Q: What does PET-OMat-S (machine-learned potential) give for monoclinic nickel oxide Ni₅O₈ [C2/m, No. 12] (remark: not the ground state)?
A: The incompressibility is 112 GPa.